First-principles data

We ran HSE12s on trigonal Pb2SrTe3 in #164 and found that its computed E_gap is 1.67 eV.
We ran TPSS on SrTa2O6 in P4/mmm (remark: doubtful) and found that its effective mass of electrons is 0.41 m_0.
When orthorhombic Mg2Pd3Pt in #65 (+2.25% biaxial strain in the (001) plane) is calculated with PET-OMat-S (machine-learned potential), the E_strained − E_unstrained is 4.074 meV/atom and the average in-plane stress (σxx + σyy)/2 (tensile > 0) is 1.672 GPa.
We ran HSE06 hybrid DFT on Sc2TiIn in P4/mmm (on the lattice of Sc2ZrIn) and found that its elastic stiffness c13 is 53.45 GPa, its elastic stiffness c33 is 66.22 GPa, its elastic stiffness c44 is 71.35 GPa, its ν_VRH is 0.259, its polycrystalline longitudinal sound velocity is 4.771 km/s and its polycrystalline transverse sound velocity is 2.722 km/s.
When tetragonal O4UY in #141 is calculated with SevenNet-0 (machine-learned potential), the volume is 12.8 Å3/atom.
When trigonal PdPt3Sn2Y2 in #156 (on the lattice of Y2Pt3PdGa2) is calculated with N12, the density of states within about 0.2 eV of the Fermi energy is 0.420 states/eV per atom.
We ran LC-ωPBE on LaF3 in P63/mmc and found that its computed lowest direct band-gap energy E_dir is 15.38 eV. Experimentally, LaF3 (P-3c1) has a band gap of 10.0 eV (approximate value).
We ran HSE06 hybrid DFT on rhombohedral Al2Au2SrZn2 in #166 and found that its volume is 20.9 Å3/atom.